DFT results

When GaIn<sub>3</sub>Pd<sub>4</sub>Sr<sub>2</sub> (P-4m2, #115) is calculated with SOGGA, the density of states within about 0.4 eV of the Fermi energy is 0.498 states/eV per atom.